Relaxed structures from a DFT study of Co at the coincidence interface of Mo(110) with N-terminated TiN(111)

They can include metastable forms and reference structures, such as a clean host or a free molecule. Learned potentials proposed many of the starting structures, and made any amorphous part.

A slab (CoMo83N52Ti39, net moment 2 μB), relaxed in r2SCAN with the first 40 atoms held:
175
Lattice="7.2762 2.5725 0 -1.819 12.8626 0 0 0 32.88" pbc="T T F"
Ti 1.447 0.794 12.41
Ti 2.827 3.326 12.444
Ti 5.783 3.336 12.438
Ti 1.125 11.125 12.406
Ti 4.052 11.103 12.439
Ti 2.544 13.684 12.387
Ti 5.472 13.695 12.376
Ti -0.108 3.313 12.483
Ti 4.223 5.902 12.506
Ti -0.28 8.522 12.495
Ti 5.615 8.504 12.55
Ti 1.272 5.947 12.568
Ti 2.655 8.497 12.605
N 1.364 2.379 13.618
N 4.292 2.438 13.577
N 1.12 12.862 13.637
N 5.439 15.36 13.578
N 2.763 4.922 13.72
N 5.657 4.893 13.733
N -0.326 10.363 13.742
N 4.077 12.933 13.737
N -0.099 4.889 13.768
N 4.308 7.502 13.803
N 2.532 10.395 13.789
N 5.403 10.395 13.829
N 1.118 7.726 13.937
Mo 1.327 3.854 15.044
Mo 4.039 3.883 15.068
Mo 5.771 6.43 15.09
Mo 2.882 6.502 15.072
Mo 1.113 11.383 15.127
Mo 5.624 13.909 15.115
Mo 2.06 1.147 15.241
Mo 6.667 3.719 15.226
Mo -0.511 8.806 15.199
Mo 3.935 11.397 15.161
Mo 2.918 13.994 15.183
Mo 0.17 6.25 15.302
Mo 4.79 8.903 15.285
Mo 2.164 9.014 15.379
Co 5.761 3.389 5.58
N 4.315 2.516 6.44
N 5.415 15.385 6.426
N 1.371 2.517 6.539
N 5.711 5.075 6.466
N -0.307 10.21 6.531
N 1.09 12.792 6.503
N 4.031 12.785 6.528
N -0.175 5.077 6.572
N 2.775 5.089 6.57
N 1.231 7.638 6.586
N 4.172 7.64 6.583
N 2.636 10.196 6.553
N 5.574 10.201 6.571
Ti 2.867 1.634 7.294
Ti -0.399 11.93 7.274
Ti 2.547 11.903 7.312
Ti 5.508 11.911 7.335
Ti -0.045 1.663 7.398
Ti 1.294 4.224 7.353
Ti 4.198 4.24 7.396
Ti -0.236 6.78 7.39
Ti 2.701 6.801 7.392
Ti 5.64 6.768 7.352
Ti 4.107 9.349 7.377
Ti 1.159 9.351 7.356
Ti 3.965 14.436 7.363
N 1.43 0.799 8.794
N 2.829 3.378 8.843
N 5.769 3.377 8.832
N 1.158 11.062 8.833
N 5.489 13.649 8.803
N 2.55 13.656 8.794
N -0.114 3.365 8.858
N 1.286 5.931 8.905
N 4.225 5.928 8.883
N -0.251 8.491 8.884
N 2.691 8.489 8.906
N 5.625 8.495 8.908
N 4.091 11.055 8.866
Ti 1.382 2.478 9.973
Ti 4.327 2.489 9.981
Ti 2.76 5.065 10.02
Ti 5.709 5.054 10.001
Ti -0.306 10.207 9.987
Ti 2.641 10.194 10.021
Ti 1.104 12.776 9.958
Ti 4.033 12.773 9.976
Ti 5.44 15.351 9.973
Ti -0.17 5.068 10.064
Ti 1.243 7.636 10.099
Ti 4.177 7.642 10.091
Ti 5.587 10.204 10.053
N -0.062 1.637 11.204
N 2.875 1.639 11.179
N 4.271 4.207 11.234
N -0.342 11.934 11.177
N 2.588 11.935 11.207
N 5.526 11.935 11.242
N 3.994 14.503 11.176
N 1.327 4.207 11.275
N -0.213 6.779 11.331
N 2.727 6.776 11.336
N 5.67 6.773 11.301
N 1.191 9.361 11.291
N 4.118 9.352 11.327
Mo 2.981 2.506 17.338
Mo 5.728 2.488 17.34
Mo 0.258 2.511 17.375
Mo 2.099 5.073 17.388
Mo 4.807 5.091 17.383
Mo -0.624 12.755 17.373
Mo 2.094 12.762 17.407
Mo 4.815 12.762 17.417
Mo -0.646 5.048 17.469
Mo 1.176 7.623 17.494
Mo 3.908 7.619 17.484
Mo 0.254 10.207 17.453
Mo 2.999 10.228 17.519
Mo 5.719 10.215 17.492
Mo 2.083 1.206 19.626
Mo 1.2 3.771 19.638
Mo 3.922 3.774 19.625
Mo 6.641 3.776 19.618
Mo 2.977 14.069 19.646
Mo 0.274 6.337 19.682
Mo 3.007 6.34 19.664
Mo 5.739 6.336 19.655
Mo -0.66 8.915 19.677
Mo 2.078 8.92 19.694
Mo 4.816 8.911 19.697
Mo -1.58 11.501 19.652
Mo 1.145 11.498 19.662
Mo 3.882 11.501 19.678
Mo 0.259 2.483 21.861
Mo 2.982 2.488 21.876
Mo 5.708 2.482 21.882
Mo 2.091 5.045 21.887
Mo -0.638 5.055 21.89
Mo 4.813 5.055 21.866
Mo 1.18 7.628 21.895
Mo 3.908 7.627 21.897
Mo 0.266 10.218 21.883
Mo 2.994 10.208 21.888
Mo 5.722 10.216 21.902
Mo -0.653 12.787 21.865
Mo 2.085 12.804 21.882
Mo 4.814 12.791 21.886
Mo 2.104 1.187 24.101
Mo 1.191 3.777 24.11
Mo 3.937 3.762 24.127
Mo 6.639 3.79 24.051
Mo 0.267 6.345 24.139
Mo 3.002 6.345 24.14
Mo 5.743 6.345 24.149
Mo -0.662 8.916 24.116
Mo 4.807 8.915 24.144
Mo -1.578 11.524 24.122
Mo 1.158 11.485 24.061
Mo 3.865 11.51 24.133
Mo 2.992 14.068 24.146
Mo 2.064 8.92 24.155
Mo 0.353 2.433 26.229
Mo 3.063 2.57 26.187
Mo 2.111 5.062 26.234
Mo 4.875 5.051 26.211
Mo 2.927 10.216 26.214
Mo 5.693 10.199 26.236
Mo 0.165 10.252 26.236
Mo 4.739 12.681 26.201
Mo -0.635 5.048 26.26
Mo 1.168 7.641 26.258
Mo 3.906 7.63 26.258
Mo 0.591 12.753 26.401
Mo 5.356 15.375 26.406

A slab (CoMo82N52Ti39, net moment 2 μB), relaxed in r2SCAN with the first 40 atoms held:
174
Lattice="7.2762 2.5725 0 -1.819 12.8626 0 0 0 32.88" pbc="T T F"
Ti 1.447 0.794 12.41
Ti 2.827 3.326 12.444
Ti 5.783 3.336 12.438
Ti 1.125 11.125 12.406
Ti 4.052 11.103 12.439
Ti 2.544 13.684 12.387
Ti 5.472 13.695 12.376
Ti -0.108 3.313 12.483
Ti 4.223 5.902 12.506
Ti -0.28 8.522 12.495
Ti 5.615 8.504 12.55
Ti 1.272 5.947 12.568
Ti 2.655 8.497 12.605
N 1.364 2.379 13.618
N 4.292 2.438 13.577
N 1.12 12.862 13.637
N 5.439 15.36 13.578
N 2.763 4.922 13.72
N 5.657 4.893 13.733
N -0.326 10.363 13.742
N 4.077 12.933 13.737
N -0.099 4.889 13.768
N 4.308 7.502 13.803
N 2.532 10.395 13.789
N 5.403 10.395 13.829
N 1.118 7.726 13.937
Mo 1.327 3.854 15.044
Mo 4.039 3.883 15.068
Mo 5.771 6.43 15.09
Mo 2.882 6.502 15.072
Mo 1.113 11.383 15.127
Mo 5.624 13.909 15.115
Mo 2.06 1.147 15.241
Mo 6.667 3.719 15.226
Mo -0.511 8.806 15.199
Mo 3.935 11.397 15.161
Mo 2.918 13.994 15.183
Mo 0.17 6.25 15.302
Mo 4.79 8.903 15.285
Mo 2.164 9.014 15.379
N 1.363 2.517 6.519
N 4.303 2.508 6.507
N 5.698 5.094 6.538
N -0.302 10.194 6.533
N 1.09 12.778 6.503
N 4.032 12.771 6.515
N 5.425 15.36 6.5
N -0.176 5.085 6.577
N 2.76 5.092 6.558
N 1.231 7.635 6.587
N 4.165 7.645 6.587
N 2.636 10.193 6.555
N 5.572 10.198 6.574
Ti -0.104 1.63 7.283
Ti 2.834 1.625 7.273
Ti 1.299 4.21 7.331
Ti 4.235 4.208 7.304
Ti -0.384 11.911 7.28
Ti 2.557 11.912 7.297
Ti 5.499 11.915 7.321
Ti 3.953 14.485 7.274
Ti -0.235 6.782 7.384
Ti 2.702 6.784 7.379
Ti 5.639 6.787 7.36
Ti 1.163 9.346 7.35
Ti 4.104 9.35 7.372
N 1.432 0.797 8.807
N 2.82 3.378 8.849
N 5.766 3.375 8.823
N 1.159 11.055 8.845
N 2.554 13.647 8.806
N 5.497 13.635 8.82
N -0.118 3.372 8.877
N 1.287 5.933 8.917
N 4.218 5.938 8.901
N -0.246 8.485 8.899
N 2.691 8.492 8.92
N 5.625 8.498 8.921
N 4.093 11.053 8.873
Ti 1.372 2.464 9.945
Ti 5.439 15.339 9.95
Ti 4.321 2.475 9.951
Ti 5.705 5.049 9.968
Ti 2.76 5.056 10.002
Ti -0.304 10.202 9.985
Ti 2.642 10.196 10.017
Ti 5.59 10.205 10.049
Ti 1.105 12.769 9.954
Ti 4.034 12.773 9.964
Ti -0.167 5.067 10.06
Ti 1.248 7.635 10.095
Ti 4.176 7.643 10.089
N -0.066 1.634 11.197
N 2.874 1.64 11.173
N 4.273 4.204 11.227
N -0.345 11.935 11.176
N 2.589 11.936 11.207
N 5.526 11.935 11.243
N 3.993 14.505 11.169
N 1.329 4.203 11.272
N -0.212 6.778 11.333
N 2.728 6.773 11.337
N 5.67 6.769 11.3
N 1.194 9.359 11.294
N 4.12 9.353 11.33
Mo 2.982 2.506 17.339
Mo 5.728 2.489 17.34
Mo 0.26 2.511 17.377
Mo 2.101 5.072 17.387
Mo 4.807 5.092 17.383
Mo -0.624 12.756 17.375
Mo 2.093 12.763 17.408
Mo 4.815 12.764 17.418
Mo -0.646 5.049 17.469
Mo 1.175 7.624 17.492
Mo 3.908 7.619 17.484
Mo 0.254 10.208 17.454
Mo 2.998 10.23 17.518
Mo 5.717 10.217 17.492
Mo 2.084 1.204 19.628
Mo 1.199 3.77 19.636
Mo 3.923 3.772 19.626
Mo 6.642 3.776 19.62
Mo 2.977 14.067 19.648
Mo 0.274 6.335 19.677
Mo 3.004 6.342 19.662
Mo 5.739 6.336 19.654
Mo -0.66 8.918 19.677
Mo 2.077 8.923 19.696
Mo 4.814 8.913 19.692
Mo -1.58 11.504 19.652
Mo 1.144 11.5 19.664
Mo 3.879 11.504 19.682
Mo 0.26 2.482 21.856
Mo 2.981 2.487 21.874
Mo 5.706 2.477 21.889
Mo 2.09 5.046 21.883
Mo -0.642 5.06 21.888
Mo 4.811 5.054 21.859
Mo 1.177 7.627 21.89
Mo 3.91 7.627 21.89
Mo 0.264 10.223 21.892
Mo 2.993 10.21 21.883
Mo 5.724 10.216 21.896
Mo -0.647 12.783 21.877
Mo 2.08 12.803 21.894
Mo 4.815 12.793 21.885
Mo 6.628 3.797 24.046
Mo 2.097 1.192 24.108
Mo 1.186 3.78 24.096
Mo 3.926 3.762 24.129
Mo 3.003 6.346 24.13
Mo 5.742 6.346 24.136
Mo 0.269 6.351 24.14
Mo -0.659 8.917 24.117
Mo 2.062 8.902 24.125
Mo 4.789 8.922 24.145
Mo -1.58 11.523 24.14
Mo 1.18 11.458 24.109
Mo 3.881 11.514 24.11
Mo 2.98 14.069 24.14
Co 2.902 10.235 26.119
Mo 0.315 2.443 26.228
Mo 3.003 2.597 26.202
Mo -0.63 5.048 26.249
Mo 2.11 5.056 26.237
Mo 4.851 5.054 26.212
Mo 3.939 7.615 26.244
Mo 1.195 7.661 26.233
Mo 0.099 10.238 26.237
Mo 5.695 10.198 26.218
Mo 4.757 12.616 26.203
Mo 0.482 12.775 26.398
Mo 5.287 15.369 26.401

A slab (CoMo82N52Ti39, net moment 1.6 μB), relaxed in r2SCAN with the first 40 atoms held:
174
Lattice="7.2762 2.5725 0 -1.819 12.8626 0 0 0 32.88" pbc="T T F"
Ti 1.447 0.794 12.41
Ti 2.827 3.326 12.444
Ti 5.783 3.336 12.438
Ti 1.125 11.125 12.406
Ti 4.052 11.103 12.439
Ti 2.544 13.684 12.387
Ti 5.472 13.695 12.376
Ti -0.108 3.313 12.483
Ti 4.223 5.902 12.506
Ti -0.28 8.522 12.495
Ti 5.615 8.504 12.55
Ti 1.272 5.947 12.568
Ti 2.655 8.497 12.605
N 1.364 2.379 13.618
N 4.292 2.438 13.577
N 1.12 12.862 13.637
N 5.439 15.36 13.578
N 2.763 4.922 13.72
N 5.657 4.893 13.733
N -0.326 10.363 13.742
N 4.077 12.933 13.737
N -0.099 4.889 13.768
N 4.308 7.502 13.803
N 2.532 10.395 13.789
N 5.403 10.395 13.829
N 1.118 7.726 13.937
Mo 1.327 3.854 15.044
Mo 4.039 3.883 15.068
Mo 5.771 6.43 15.09
Mo 2.882 6.502 15.072
Mo 1.113 11.383 15.127
Mo 5.624 13.909 15.115
Mo 2.06 1.147 15.241
Mo 6.667 3.719 15.226
Mo -0.511 8.806 15.199
Mo 3.935 11.397 15.161
Mo 2.918 13.994 15.183
Mo 0.17 6.25 15.302
Mo 4.79 8.903 15.285
Mo 2.164 9.014 15.379
N 1.363 2.516 6.519
N 4.303 2.508 6.507
N 5.699 5.094 6.538
N -0.303 10.194 6.533
N 1.09 12.778 6.503
N 4.032 12.771 6.515
N 5.425 15.36 6.5
N -0.176 5.085 6.577
N 2.76 5.092 6.558
N 1.231 7.635 6.587
N 4.165 7.645 6.587
N 2.636 10.193 6.555
N 5.572 10.198 6.574
Ti -0.104 1.63 7.282
Ti 2.834 1.625 7.273
Ti 1.299 4.21 7.331
Ti 4.235 4.208 7.304
Ti -0.384 11.911 7.28
Ti 2.557 11.912 7.297
Ti 5.499 11.915 7.321
Ti 3.953 14.485 7.273
Ti -0.235 6.782 7.384
Ti 2.702 6.784 7.379
Ti 5.639 6.787 7.36
Ti 1.163 9.346 7.35
Ti 4.104 9.349 7.372
N 1.432 0.797 8.807
N 2.82 3.378 8.849
N 5.766 3.375 8.822
N 1.159 11.055 8.845
N 2.554 13.647 8.806
N 5.497 13.635 8.82
N -0.118 3.372 8.877
N 1.287 5.933 8.917
N 4.218 5.938 8.901
N -0.246 8.485 8.899
N 2.691 8.492 8.92
N 5.625 8.498 8.921
N 4.093 11.053 8.874
Ti 1.372 2.464 9.946
Ti 5.439 15.339 9.949
Ti 4.321 2.474 9.951
Ti 5.705 5.048 9.968
Ti 2.76 5.055 10.002
Ti -0.303 10.201 9.984
Ti 2.642 10.196 10.017
Ti 5.59 10.204 10.05
Ti 1.105 12.769 9.954
Ti 4.034 12.773 9.964
Ti -0.167 5.066 10.06
Ti 1.248 7.635 10.095
Ti 4.176 7.643 10.089
N -0.066 1.634 11.196
N 2.874 1.64 11.173
N 4.273 4.204 11.227
N -0.345 11.934 11.176
N 2.589 11.936 11.207
N 5.526 11.935 11.243
N 3.993 14.505 11.169
N 1.329 4.203 11.272
N -0.212 6.778 11.333
N 2.728 6.773 11.337
N 5.67 6.769 11.3
N 1.194 9.359 11.295
N 4.12 9.353 11.329
Mo 2.983 2.507 17.34
Mo 5.73 2.49 17.34
Mo 0.259 2.512 17.376
Mo 2.099 5.074 17.388
Mo 4.809 5.09 17.383
Mo -0.624 12.756 17.375
Mo 2.094 12.763 17.407
Mo 4.814 12.761 17.418
Mo -0.645 5.047 17.469
Mo 1.177 7.623 17.493
Mo 3.909 7.618 17.484
Mo 0.252 10.209 17.453
Mo 2.998 10.228 17.518
Mo 5.719 10.215 17.492
Mo 2.083 1.207 19.628
Mo 1.202 3.771 19.637
Mo 3.923 3.771 19.622
Mo 6.641 3.777 19.621
Mo 2.977 14.069 19.646
Mo 0.274 6.337 19.684
Mo 3.01 6.341 19.664
Mo 5.741 6.337 19.657
Mo -0.658 8.916 19.677
Mo 2.078 8.924 19.691
Mo 4.816 8.912 19.694
Mo -1.58 11.502 19.654
Mo 1.145 11.5 19.662
Mo 3.882 11.503 19.679
Mo 0.26 2.483 21.861
Mo 2.983 2.492 21.879
Mo 5.71 2.483 21.885
Mo 2.094 5.044 21.884
Mo -0.64 5.056 21.88
Mo 4.815 5.053 21.867
Mo 1.18 7.629 21.89
Mo 3.907 7.629 21.893
Mo 0.267 10.22 21.885
Mo 2.996 10.205 21.889
Mo 5.721 10.219 21.899
Mo -0.652 12.789 21.866
Mo 2.086 12.807 21.886
Mo 4.815 12.792 21.887
Mo 2.104 1.197 24.102
Mo 1.172 3.797 24.109
Mo 3.942 3.765 24.135
Mo 6.645 3.794 24.056
Mo 3.002 6.341 24.134
Mo 5.734 6.341 24.138
Mo 0.272 6.352 24.119
Mo -0.665 8.911 24.113
Mo 4.823 8.9 24.148
Mo -1.574 11.526 24.13
Mo 1.154 11.486 24.063
Mo 3.865 11.51 24.136
Mo 3.003 14.072 24.141
Mo 2.063 8.915 24.159
Mo 0.379 2.425 26.235
Mo 3.018 2.557 26.177
Co -0.626 5.043 26.173
Mo 2.131 5.059 26.211
Mo 4.875 5.104 26.205
Mo 1.148 7.612 26.241
Mo 3.9 7.64 26.243
Mo 0.164 10.237 26.243
Mo 2.926 10.198 26.203
Mo 5.688 10.207 26.225
Mo 4.757 12.66 26.207
Mo 7.166 2.539 26.415
Mo 0.565 12.737 26.408

A slab (CoMo82N52Ti39, net moment 1.9 μB), relaxed in r2SCAN with the first 40 atoms held:
174
Lattice="7.2762 2.5725 0 -1.819 12.8626 0 0 0 32.88" pbc="T T F"
Ti 1.447 0.794 12.41
Ti 2.827 3.326 12.444
Ti 5.783 3.336 12.438
Ti 1.125 11.125 12.406
Ti 4.052 11.103 12.439
Ti 2.544 13.684 12.387
Ti 5.472 13.695 12.376
Ti -0.108 3.313 12.483
Ti 4.223 5.902 12.506
Ti -0.28 8.522 12.495
Ti 5.615 8.504 12.55
Ti 1.272 5.947 12.568
Ti 2.655 8.497 12.605
N 1.364 2.379 13.618
N 4.292 2.438 13.577
N 1.12 12.862 13.637
N 5.439 15.36 13.578
N 2.763 4.922 13.72
N 5.657 4.893 13.733
N -0.326 10.363 13.742
N 4.077 12.933 13.737
N -0.099 4.889 13.768
N 4.308 7.502 13.803
N 2.532 10.395 13.789
N 5.403 10.395 13.829
N 1.118 7.726 13.937
Mo 1.327 3.854 15.044
Mo 4.039 3.883 15.068
Mo 5.771 6.43 15.09
Mo 2.882 6.502 15.072
Mo 1.113 11.383 15.127
Mo 5.624 13.909 15.115
Mo 2.06 1.147 15.241
Mo 6.667 3.719 15.226
Mo -0.511 8.806 15.199
Mo 3.935 11.397 15.161
Mo 2.918 13.994 15.183
Mo 0.17 6.25 15.302
Mo 4.79 8.903 15.285
Mo 2.164 9.014 15.379
N 1.363 2.516 6.519
N 4.303 2.508 6.507
N 5.699 5.094 6.538
N -0.303 10.194 6.533
N 1.09 12.778 6.503
N 4.032 12.771 6.515
N 5.425 15.36 6.5
N -0.176 5.085 6.577
N 2.761 5.092 6.558
N 1.231 7.635 6.587
N 4.165 7.645 6.587
N 2.636 10.193 6.555
N 5.572 10.198 6.574
Ti -0.104 1.63 7.283
Ti 2.834 1.625 7.273
Ti 1.299 4.21 7.33
Ti 4.235 4.208 7.303
Ti -0.384 11.911 7.28
Ti 2.557 11.912 7.297
Ti 5.499 11.915 7.321
Ti 3.953 14.485 7.273
Ti -0.235 6.781 7.385
Ti 2.702 6.784 7.378
Ti 5.639 6.787 7.359
Ti 1.163 9.346 7.35
Ti 4.104 9.349 7.372
N 1.432 0.797 8.807
N 2.82 3.378 8.849
N 5.766 3.375 8.823
N 1.158 11.055 8.845
N 2.554 13.647 8.806
N 5.497 13.635 8.82
N -0.118 3.372 8.877
N 1.287 5.933 8.917
N 4.218 5.938 8.901
N -0.246 8.485 8.899
N 2.691 8.492 8.92
N 5.625 8.498 8.921
N 4.093 11.053 8.873
Ti 1.372 2.464 9.946
Ti 5.439 15.339 9.95
Ti 4.321 2.474 9.951
Ti 5.705 5.048 9.968
Ti 2.76 5.055 10.001
Ti -0.303 10.201 9.984
Ti 2.642 10.196 10.017
Ti 5.59 10.205 10.05
Ti 1.106 12.769 9.954
Ti 4.034 12.773 9.965
Ti -0.167 5.066 10.06
Ti 1.248 7.635 10.095
Ti 4.176 7.643 10.088
N -0.066 1.634 11.196
N 2.874 1.641 11.173
N 4.273 4.204 11.227
N -0.345 11.934 11.176
N 2.589 11.936 11.207
N 5.526 11.935 11.243
N 3.993 14.505 11.169
N 1.329 4.203 11.272
N -0.212 6.778 11.333
N 2.728 6.773 11.337
N 5.67 6.769 11.3
N 1.194 9.359 11.294
N 4.12 9.353 11.329
Mo 2.982 2.507 17.339
Mo 5.729 2.489 17.341
Mo 0.259 2.511 17.374
Mo 2.099 5.074 17.388
Mo 4.808 5.091 17.383
Mo -0.623 12.756 17.374
Mo 2.094 12.763 17.408
Mo 4.814 12.762 17.419
Mo -0.644 5.047 17.469
Mo 1.176 7.623 17.496
Mo 3.909 7.619 17.483
Mo 0.254 10.207 17.454
Mo 2.997 10.23 17.518
Mo 5.718 10.214 17.493
Mo 2.08 1.205 19.625
Mo 1.203 3.769 19.64
Mo 3.924 3.774 19.62
Mo 6.64 3.774 19.616
Mo 2.977 14.07 19.648
Mo 0.273 6.337 19.681
Mo 3.008 6.34 19.666
Mo 5.741 6.338 19.653
Mo -0.662 8.917 19.681
Mo 2.08 8.919 19.696
Mo 4.815 8.916 19.693
Mo -1.579 11.5 19.653
Mo 1.146 11.496 19.664
Mo 3.882 11.503 19.679
Mo 0.262 2.483 21.859
Mo 2.989 2.484 21.879
Mo 5.71 2.487 21.881
Mo 2.094 5.047 21.876
Mo -0.637 5.058 21.882
Mo 4.818 5.053 21.864
Mo 1.178 7.629 21.89
Mo 3.912 7.631 21.896
Mo 0.264 10.216 21.883
Mo 2.994 10.21 21.895
Mo 5.724 10.212 21.906
Mo -0.654 12.784 21.866
Mo 2.083 12.804 21.881
Mo 4.81 12.791 21.896
Mo 2.095 1.184 24.098
Mo 1.194 3.77 24.091
Mo 3.921 3.785 24.119
Mo 6.644 3.789 24.057
Mo 5.753 6.35 24.146
Mo 3.011 6.362 24.112
Mo -0.662 8.91 24.119
Mo 4.809 8.91 24.149
Mo -1.58 11.518 24.122
Mo 1.163 11.48 24.066
Mo 3.86 11.508 24.144
Mo 0.29 6.328 24.152
Mo 2.061 8.911 24.158
Mo 2.975 14.077 24.181
Mo 3.109 2.5 26.123
Co 2.108 5.091 26.132
Mo 0.381 2.487 26.214
Mo 4.911 5.051 26.16
Mo 3.891 7.593 26.244
Mo 0.176 10.241 26.243
Mo 2.932 10.178 26.215
Mo 5.696 10.188 26.237
Mo 4.772 12.71 26.197
Mo -0.64 5.071 26.25
Mo 1.14 7.625 26.255
Mo 0.688 12.73 26.393
Mo 5.44 15.401 26.394
